DFT results

- a-InZnO (In:Zn = 5:1), In atom (bonded to 5 O; 2.42 Å from the defect) at an O vacancy (charge +2; the missing O was bonded to 4 In; nearest metals In at 2.1 Å, In at 2.4 Å, In at 2.6 Å, In at 3.1 Å and In at 3.1 Å): LAK on r2SCAN geometries (remark: such values missed their lab check, which had only other elements; a learned potential made the glass) QCC C_Q for In-115 -165 MHz
- amorphous In-Ga oxide (In:Ga = 1:5), In atom (bonded to 5 O; 2.56 Å from the defect) at interstitial H (charge +1; as a hydroxyl; nearest metals Ga at 2.4 Å, In at 2.6 Å, Ga at 2.7 Å, Ga at 2.9 Å and Ga at 3.0 Å): LAK on r2SCAN geometries (remark: such values missed their lab check, which had only other elements; a learned potential made the glass) QCC C_Q for In-115 183 MHz
- amorphous indium gallium zinc oxide with an atomic ratio of In:Ga:Zn = 10:1:1, In atom (bonded to 6 O; to 5 O without the defect; 3.82 Å from the defect) at an O vacancy (charge 0; the missing O was bonded to 2 In and 1 Ga; nearest metals In at 1.7 Å, Ga at 1.8 Å, In at 2.6 Å, Zn at 3.7 Å and Ga at 3.8 Å): HSE06 on r2SCAN geometries (remark: such values missed their lab check, which had only other elements; a learned potential made the glass) QCC C_Q for In-115 324 MHz
- amorphous indium gallium zinc oxide with an atomic ratio of In:Ga:Zn = 3:1:1, In atom (bonded to 5 O; 3.51 Å from the defect) at an O vacancy holding one H (charge -1; as H on metal; the missing O was bonded to 2 In and 2 Zn; nearest metals Zn at 1.7 Å, In at 2.2 Å, Zn at 2.3 Å, In at 2.6 Å and Zn at 3.7 Å): HSE06 on r2SCAN geometries (remark: such values missed their lab check, which had only other elements; a learned potential made the glass; it may ionize in a larger cell; metals trap two of the electrons, and in HSE06 such forms are almost never as stable as charge +1) QCC C_Q for In-115 229 MHz
- amorphous In-Zn oxide (In:Zn = 1:3), In atom (bonded to 5 O; 3.63 Å from the defect) at an O vacancy with one H 3.2 Å away (charge -1; as H on metal; the missing O was bonded to 4 Zn; the metals nearest to the vacant site are Zn at 1.5 Å, Zn at 1.6 Å, Zn at 2.0 Å, Zn at 2.7 Å and Zn at 3.2 Å): LAK on r2SCAN geometries (remark: such values missed their lab check, which had only other elements; a learned potential made the glass; it may ionize in a larger cell; metals trap two of the electrons, and in HSE06 such forms are almost never as stable as charge +1) QCC C_Q for In-115 -185 MHz
- amorphous indium gallium zinc oxide with an atomic ratio of In:Ga:Zn = 1:2:1, In atom (bonded to 5 O; 3.77 Å from the defect) at an O vacancy with one H 3.9 Å away (charge -1; as H on metal; the missing O was bonded to 1 In, 2 Ga and 1 Zn; the metals nearest to the vacant site are Ga at 1.8 Å, In at 2.0 Å, In at 2.2 Å, Zn at 2.5 Å and In at 3.2 Å): LAK on r2SCAN geometries (remark: such values missed their lab check, which had only other elements; a learned potential made the glass; the structure isn't a minimum in HSE06; metals trap two of the electrons, and in HSE06 such forms are almost never as stable as charge +1) QCC C_Q for In-115 -249 MHz
- amorphous indium gallium zinc oxide with an atomic ratio of In:Ga:Zn = 3:2:1, In atom (bonded to 5 O; 3.78 Å from the defect) at an O vacancy holding two H (charge +2; as one H on metal and a hydroxyl; the missing O was bonded to 2 In, 1 Ga and 1 Zn; nearest metals Zn at 1.8 Å, Ga at 1.9 Å, In at 2.8 Å, In at 2.8 Å and In at 3.2 Å): DFT (r2SCAN) (remark: such values missed their lab check, which had only other elements; a learned potential made the glass) QCC C_Q for In-115 272 MHz, asymmetry parameter of the nuclear quadrupole interaction 0.73
- a-InGaO (In:Ga = 3:1), In atom (bonded to 4 O at 2.00 to 2.22 Å), quenched, defect-free, sample ID 7: r2SCAN with semicore states (remark: such values missed their lab check, which had only other elements; a learned potential made the glass) QCC C_Q for In-115 -441 MHz